Simulation summary

With rev-vdW-DF2//r2SCAN+rVV10, we obtain for the reaction O-SiHMe2* + O3 → O-SiHMe(OOOMe)* (oxidant's insertion; following O-H* + SiH2Me2 → O-SiHMe2* + H2; the grafted Si is bonded to one O of the surface) on α-cristobalite SiO2(101) with 4.9 single silanols per nm² (1.63 nm² cell) (remark: not checked against measurements; a lower path may exist; a spin crossing wasn't calculated; one determinant describes ozone poorly; other bonds change too) an activation barrier (from the adsorbed state) of 0.86 eV, a transition-state energy (relative to the separated reactants) of 0.56 eV, a reverse barrier of 3.36 eV and an overall barrier (largest rise from any state to a later one) of 0.86 eV. Calculations on the reaction Al(CH3)3(g) → Al(CH3)2* + CH3* (dissociative adsorption; the two halves go to neighbouring atoms of two dimers in one row) at whichever two nearby dimer atoms give the lowest path (bare Si and bare Si) on clean silicon (001) surface with the 2×1 reconstruction (2.36 nm² supercell) with r2SCAN+rVV10 (remark: this method missed its lab check on barriers; a state with two lone dangling bonds may have a lower, spin-polarized form; no saddle was found; the barrier from the intact adsorbed state is unknown) yield an activation barrier (from the start of the path) of 0.00 eV. Calculations on the etch step (*N)SiF3 + CF4(g) → *N(CF3) + SiF4(g) (CF4 breaking the last Si-N back bond; once the site has reacted with 2 HF) on amorphous Si3N4 with 4.3 × 10¹⁴ F/cm² and 4.3 × 10¹⁴ NH/cm² (reaction site: Si, initial bonds to F: 1.57, 1.58 and 1.58 Å, to N: 1.67 Å, bond broken: 1.67 Å, cell area: 1.16 nm²) with rev-vdW-DF2//r2SCAN+rVV10 (remark: r2SCAN+rVV10 missed its lab check on barriers; a structure isn't fully relaxed; its edge-sharing tetrahedra may be unusually reactive; one patch of a glass that a learned potential made; one site of one small amorphous model; the surface is metastable, as it has a lower form) yield an activation barrier (from the adsorbed state) of 3.37 eV, a transition-state energy (relative to the separated reactants) of 3.06 eV, a reverse barrier (from the adsorbed products) of 3.93 eV and an overall barrier (largest rise from any state to a later one, desorption included) of 3.37 eV.